DFT results

ωB97X-D3(BJ) run on gaseous Hf(OMe)4(CO), name: carbonyltetramethoxohafnium finished: E_ZPE = 4.683 eV
ωB97X-D3(BJ) run on gaseous InBr3(NHMe2), name: tribromo(dimethylamine)indium finished: E_ZPE = 2.691 eV
ωB97X-D3(BJ) run on gaseous Sb(SH)⁺, doublet, cation of: (sulfanyl)antimony finished: E_ZPE = 0.239 eV
ωB97X-D3(BJ) run on gaseous Mo(NtBu)2(NMe2)2⁻, doublet, anion of: bis(tert-butylimido)bis(dimethylamido)molybdenum finished: E_ZPE = 11.288 eV
ωB97X-D3(BJ) run on gaseous PtCl2, name: platinum dichloride finished: E_ZPE = 0.062 eV
ωB97X-D3(BJ) run on gaseous SnBr2I, name: dibromoiodotin finished: E_ZPE = 0.059 eV
ωB97X-D3(BJ) run on gaseous ZrCl2(OEt)⁺, singlet, cation of: dichloro(ethoxo)zirconium finished: E_ZPE = 2.004 eV
ωB97X-D3(BJ) run on gaseous ZnMe(SiCl3), name: methyl(trichlorosilyl)zinc finished: E_ZPE = 1.138 eV
ωB97X-D3(BJ) run on gaseous SnFI3⁻, doublet, anion of: fluorotriiodotin finished: E_ZPE = 0.086 eV, lowest normal-mode frequency (harmonic) = 15 cm^-1, highest harmonic frequency = 558 cm^-1
ωB97X-D3(BJ) run on gaseous CH2Cl2, name: dichloromethane finished: E_ZPE = 0.813 eV, lowest normal-mode frequency (harmonic) = 290 cm^-1, highest harmonic frequency = 3224 cm^-1
ωB97X-D3(BJ) run on gaseous RuF6, name: ruthenium hexafluoride finished: E_ZPE = 0.400 eV, lowest normal-mode frequency (harmonic) = 150 cm^-1, highest harmonic frequency = 764 cm^-1
ωB97X-D3(BJ) run on gaseous Zr(OtBu), name: (tert-butoxo)zirconium finished: E_ZPE = 3.432 eV